Calculated properties

Calculations on orthorhombic AlB3N4 in #44 with GFN1-xTB (tight binding) (remark: doubtful: it relaxed to a cell whose proportions differ from the given one's by over 8%) yield a mean atomic volume of 11.6 Å³ per atom.
Calculations on rhombohedral TiNbCGe in #160 with MS2 yield a mean atomic volume of 13.8 Å³ per atom.
Calculations on Ga5AlP2As4 in R3 with GGA-PBE yield a mean atomic volume of 23.0 Å³ per atom.
Calculations on KLiTa2O6 in R3 (+1% uniaxial strain along [0001]) with SevenNet-l3i5 (machine-learned potential) yield a mean atomic volume of 13.0 Å³ per atom.